Computed values

[harmonic transition-state theory on rev-vdW-DF2] CHCHC* → CHC* + CH* on Si-precovered (14.4 nm⁻²) Ru/Si-terminated CsCl-type RuSi(110), 0.97 nm² surface supercell (remark: this method missed its lab check on clean surfaces' barriers; the surface itself rearranges; an adsorbed state may be short-lived; the barrier may be far too high, as the path may not begin at the reactant's lowest pose; the products may have a lower form, or attract): log10 of the backward rate constant in s⁻¹ (300 °C, per site at unit coverages) = -4.0
[harmonic transition-state theory on RPBE//rev-vdW-DF2] Al(CH3)2ClI* → Al(CH3)2I* + Cl* on θ-CuAl2(101) (Al/Cu-terminated) (remark: an adsorbate has partly split): log10 of the backward rate constant in s⁻¹ (300 °C, per site at unit coverages) = 8.3
[harmonic transition-state theory on r2SCAN+rVV10//rev-vdW-DF2] SiH3Cl* → SiH3* + Cl* on NbSi2(10-12), Si-terminated, 7.8 CH3O nm⁻² precoverage, 1.53 nm² surface supercell (remark: the same calculation in rev-vdW-DF2 missed its lab check on clean surfaces' barriers; the surface itself rearranges; the layer rearranges into a higher form than its reference, and a lower one may exist; the saddle has no imaginary mode on a rigid slab; the barrier may be too low, as DFT didn't follow the whole path): log10 of the backward rate constant in s⁻¹ (300 °C, per site at unit coverages) = -0.6
[harmonic transition-state theory on rev-vdW-DF2] the reaction CH3CH2I* → C2H5* + I* on Mo(110) precovered with 2.3 acac per nm², 1.75 nm² cell, acac: acetylacetonate (remark: this method missed its lab check on clean surfaces' barriers; the layer rearranges into a higher form than its reference, and a lower one may exist; the layer has a lower arrangement that the search missed): log10 of the backward rate constant in s⁻¹ (300 °C, per site at unit coverages) = -10.0